Calculated properties

At the PBE level, SrHfCO [R3m] (ε_biax = -1.6% in the (0001) plane) shows a strain energy E_s of 7.582 meV atom⁻¹ and a mean in-plane normal stress in the tension-positive convention of -5.007 GPa. According to PBEsol, ScInAlN3 [I4mm] (uniaxial [110] strain of +2%) has a strain energy E_s of 3.192 meV atom⁻¹ and a uniaxial stress (tension positive) of 4.711 GPa. According to r2SCAN, PdAu3Sn [P3m1] (-2.25% biaxial strain in (0001), no Poisson relaxation) (remark: doubtful) has a strain energy E_s of 17.72 meV atom⁻¹. At the PET-OMAD-S (machine-learned potential) level, ordered Sc0.5In0.5N [R-3m] (ε_biax = -1% in the (0001) plane) shows a strain energy E_s of 3.169 meV atom⁻¹ and a mean in-plane normal stress in the tension-positive convention of -4.367 GPa. At the r2SCAN+D3(BJ) level, GaN5O14 [I-4] (ε_biax = +4.5% in the (001) plane) shows a strain energy E_s of 2.318 meV atom⁻¹ and a mean in-plane normal stress in the tension-positive convention of 1.077 GPa. According to PBEsol, Sr2SnTiO6 [Fm-3m] (+2.4% uniaxial strain along [110], other dimensions held) has a strain energy E_s of 6.161 meV atom⁻¹ and a uniaxial stress (tension positive) of 6.771 GPa. At the rigid-ion Morse (force field) level, Sn2GeSiO8 [Pmmm] (+2% biaxial strain in the (100) plane, other dimensions held) shows a strain energy E_s of 13.64 meV atom⁻¹ and a mean in-plane normal stress in the tension-positive convention of 9.851 GPa. According to PET-OMat-S (machine-learned potential), Ba3Cd2Sb4 [C2/m] (uniaxial [010] strain of +2%) has a strain energy E_s of 1.511 meV atom⁻¹ and a uniaxial stress (tension positive) of 0.693 GPa. At the PET-MAD-S 1.6+D3(BJ) (machine-learned potential) level, In2AlGaSSe3 [P3m1] (-0.8% uniaxial strain along [1-100]) shows a strain energy E_s of 0.383 meV atom⁻¹ and a uniaxial stress (tension positive) of -0.596 GPa. At the WC level, ordered In0.5Ga0.5Te [I222] (ε_biax = -1% in the (100) plane) shows a strain energy E_s of 0.915 meV atom⁻¹ and a mean in-plane normal stress in the tension-positive convention of -0.511 GPa. According to PBEsol, Co5Cu3 [Fmm2] (ε_biax = -1% in the (010) plane) (remark: doubtful) has a strain energy E_s of 3.022 meV atom⁻¹. According to SevenNet-l3i5 (machine-learned potential), Bi4PO4I [C2/m] (+2% biaxial strain in the (010) plane) has a strain energy E_s of 4.031 meV atom⁻¹ and a mean in-plane normal stress in the tension-positive convention of 1.514 GPa.